Ca2S4Sn (001) (space group Pbam) / r2SCAN+rVV10 / surface energy per unit area 0.67 J m-2
BaCo2NbN3 (space group P21/m) / r2SCAN / highest magnetic moment on any atom 2.18 μB / J_s 0.28 T / magnitude of the spin polarization at the Fermi level 49 % / energetic preference for ferromagnetism over the lowest-lying alternative ordering -26 meV per magnetic atom
Ge4Ti5 (space group Pnma) / r2SCAN / magnetic moment per atom 0.00 μ_B/atom
Cr2N (21-31) (space group P-31m) / r2SCAN / WF 4.12 eV [measured: Cr2N (P-31m): work function = 3.45 eV (film, ion-plasma coating, glow-discharge cleaned, contact potential difference)]
BaCdSb2 (space group P4_2/mmc) / r2SCAN / D_calc 5.88 g/cm3 / decomposition energy ΔE_d (compound minus competing phases) 144 meV atom⁻¹ / cohesive energy 2.68 eV atom⁻¹ / total DOS at the Fermi energy 0.40 per eV per atom [measured: BaCdSb2 (SrZnBi2 type, I4/mmm): density = 6.56 g/cm³ (single crystal, X-ray density, X-ray diffraction)]
Gd2Ni2O5 (space group P4/mmm), (201) surface / r2SCAN+U (remark: perhaps lowered by a distortion) / surface energy per unit area 0.69 J m-2
FeMgMoO4 (space group Imma) / r2SCAN+U / stabilization energy of the most stable spin configuration found, collinear or not, relative to the trial's own configuration 7.9 meV per magnetic atom / non-collinear energy gain ΔE at fixed cell and atomic positions 28.9 meV per magnetic atom / angle between the closest noncollinear magnetic moments 112 deg / noncollinear stabilization energy relative to the most stable collinear configuration 7.9 meV per magnetic atom / E(lowest coplanar or collinear) − E(noncoplanar) 0.0 meV per magnetic atom / energy of the FM state above the lowest magnetic order (collinear or noncollinear) 246 meV per magnetic atom
MgMo3O6 (space group Pc) / r2SCAN+U / bulk modulus B_0 176 GPa